Calculated properties

| formula | symmetry | case | theory | remark | result |
|---|---|---|---|---|---|
| cubic diamond (carbon) | - | Pt_C defect, net charge: +1, unpaired electrons: 1, free-carrier scattering omitted | r2SCAN + T-matrix and Boltzmann transport | this method missed its lab check on dopants that give free carriers; leaves out scattering by the defect's spin or reorientation; rough, as its electronic state depends on the k-points; the force constants are rough | phonon thermal conductivity at 300 K and a defect density of 1 × 10¹⁷ cm⁻³ 2300 W/(m·K); κ_lat(300 K) at a defect concentration of 1×10¹⁸ cm⁻³ 2070 W/(m·K); κL at 300 K with 1 × 10¹⁹ defects/cm³ 1260 W/(m·K); κph (T = 300 K, N_def = 1 × 10²⁰ cm⁻³) 352 W/(m·K) |
| ZnInGaO4 | R3m | As on Ga's site, ordered model, charge +2, no free-carrier scattering, 1e20 defects/cm³, averaged over directions | r2SCAN + T-matrix and Boltzmann transport | this method missed its lab check on dopants that give free carriers; the defect's scattering is probably a little low; the real, disordered material conducts heat much less well | 300 K lattice thermal conductivity with phonon MFPs boundary-limited to 20 nm 5.18 W/(m·K); 300 K lattice thermal conductivity with phonon MFPs boundary-limited to 100 nm 9.18 W/(m·K); 300 K lattice thermal conductivity with phonon MFPs boundary-limited to 1000 nm 15.7 W/(m·K) |
| monoclinic hafnia | - | As_O defect, O site with CN = 3, As off-center, q = -1, defect conc. 1E20/cm3, excl. free-carrier scattering, direction-averaged | PBEsol (partly with r2SCAN force constants) + T-matrix and Boltzmann transport | the same calculation in r2SCAN missed its lab check on dopants that give free carriers; the defect's scattering is probably a little low; the host's anharmonic force constants fit less well than usual | lattice thermal conductivity at 300 K with defect scattering from force-constant changes only 9.75 W/(m·K) |
| 3C-gallium(III) phosphide | - | Sb_Ga defect, neutral charge state | r2SCAN + T-matrix and Boltzmann transport | this method missed its lab check; rough, as it's largely extrapolated to long waves; its structure depends on the supercell's size | lattice part of the thermal conductivity at 300 K with 1 × 10²¹ defects per cm³ 7.39 W/(m·K) |
| wurtzite GaN | P63mc | interstitial Ni, charge +2, 2 unpaired electrons, no free-carrier scattering, 1e20 defects/cm³, averaged over directions | r2SCAN + T-matrix and Boltzmann transport | this method missed its lab check on dopants that give free carriers; the defect's scattering is probably a little low; leaves out scattering by the defect's spin or reorientation | 300 K lattice thermal conductivity with phonon MFPs boundary-limited to 20 nm 14.7 W/(m·K); 300 K lattice thermal conductivity with phonon MFPs boundary-limited to 100 nm 30.6 W/(m·K); 300 K lattice thermal conductivity with phonon MFPs boundary-limited to 1000 nm 61.5 W/(m·K) |
| β-gallium(III) oxide | - | C_O defect, C relaxed to an interstitial-like position beside the vacated threefold O site (two tetrahedrally coordinated Ga neighbors), charge state +4, defects at 1×10²⁰ cm⁻³, phonon-carrier scattering not included, isotropic average | r2SCAN + T-matrix and Boltzmann transport | this method missed its lab check on dopants that give free carriers; the defect's scattering is probably a little low; rough, as a distortion around the defect is nearly unstable | 300 K lattice thermal conductivity with phonon MFPs boundary-limited to 20 nm 3.99 W/(m·K); 300 K lattice thermal conductivity with phonon MFPs boundary-limited to 100 nm 5.36 W/(m·K); 300 K lattice thermal conductivity with phonon MFPs boundary-limited to 1000 nm 7.42 W/(m·K) |
| 4H-SiC | P63mc | vacancy on C's site, 4H polytype, hexagonal (h) C site, charge +2, no free-carrier scattering, averaged over directions | HSE06 (partly with r2SCAN force constants) + T-matrix and Boltzmann transport | the same calculation in r2SCAN missed its lab check on dopants that give free carriers; the defect's scattering is probably a little low; from a small supercell, whose images affect the defect strongly; a lower structure may have been missed; this charge state may not be the stable one | phonon thermal conductivity at 300 K and a defect density of 1 × 10¹⁷ cm⁻³ 469 W/(m·K); κ_lat(300 K) at a defect concentration of 1×10¹⁸ cm⁻³ 449 W/(m·K); κL at 300 K with 1 × 10¹⁹ defects/cm³ 355 W/(m·K); κph (T = 300 K, N_def = 1 × 10²⁰ cm⁻³) 190 W/(m·K) |
| zinc-blende gallium(III) arsenide | - | Znᵢ defect, charge +2, defect conc. 1E20 cm-3, w/o free-carrier scattering | r2SCAN + T-matrix and Boltzmann transport | this method missed its lab check on dopants that give free carriers; the defect's scattering is probably a little low | 300 K lattice thermal conductivity with phonon MFPs boundary-limited to 20 nm 5.29 W/(m·K); 300 K lattice thermal conductivity with phonon MFPs boundary-limited to 100 nm 9.95 W/(m·K); 300 K lattice thermal conductivity with phonon MFPs boundary-limited to 1000 nm 16.8 W/(m·K) |
| α-Al2O3 | R-3c | Be on Al's site, charge -1, Be relaxed off the site, no free-carrier scattering, 1e20 defects/cm³, averaged over directions | PBEsol (partly with r2SCAN force constants) + T-matrix and Boltzmann transport | the same calculation in r2SCAN missed its lab check on dopants that give free carriers; the defect's scattering is probably a little low | 300 K lattice thermal conductivity with phonon MFPs boundary-limited to 20 nm 11.4 W/(m·K); 300 K lattice thermal conductivity with phonon MFPs boundary-limited to 100 nm 18.3 W/(m·K); 300 K lattice thermal conductivity with phonon MFPs boundary-limited to 1000 nm 26.7 W/(m·K) |
| alpha-beryllia | - | As_O defect, -1 charge state, 1 × 10²⁰ defects per cm³, excluding scattering by free carriers, isotropic average | HSE06 (partly with r2SCAN force constants) + T-matrix and Boltzmann transport | the same calculation in r2SCAN missed its lab check on dopants that give free carriers; the defect's scattering is probably a little low; the change in the bonds probably reaches beyond the atoms calculated | lattice thermal conductivity at 300 K with defect scattering from force-constant changes only 190 W/(m·K) |
| rock-salt magnesia | - | Ge_Mg defect, neutral, defect concentration 1 × 10²⁰ cm⁻³ | HSE06 (partly with r2SCAN force constants) + T-matrix and Boltzmann transport | the same calculation in r2SCAN missed its lab check | lattice thermal conductivity κL at 300 K in the mass-only approximation for defect scattering 46.3 W/(m·K); lattice thermal conductivity at 300 K with defect scattering from force-constant changes only 46.9 W/(m·K) |
| zinc-blende GeSi | F4̄3m | Br_Ge defect, ordered structure, +1 charge state, defect concentration 1×10²⁰ cm⁻³, electron-phonon scattering neglected | HSE06 (partly with r2SCAN force constants) + T-matrix and Boltzmann transport | the same calculation in r2SCAN missed its lab check on dopants that give free carriers; rough, as its electronic state depends on the k-points; the real, disordered material conducts heat much less well; rough, as an atom is too loosely held to be harmonic | lattice thermal conductivity κL at 300 K in the mass-only approximation for defect scattering 130 W/(m·K); lattice thermal conductivity at 300 K with defect scattering from force-constant changes only 36.5 W/(m·K) |